With TM, we obtain for an Al substitutional on Ni (AlNi) (site 3 of 4) in Fe2CoNi4 in R3m, No. 160 (25% Al-doped) a density of states within about 0.4 eV of the Fermi energy of 0.995 states/eV per atom, a near-E_F spin polarization of -54.16 %, a total magnetic moment per cell of 8.236 μB and a maximum local spin moment of 2.617 μB.
Calculations on a Sb substitutional on S (SbS) (site 3 of 4) in Cd4HgS4Te in Cm, No. 8 (substitution level 1/12) with r2SCAN+D3(BJ)-ATM yield a calculated widest gap in the density of states around E_F of 0.638 eV and a calculated energy gap between occupied and unoccupied states of 0.000 eV.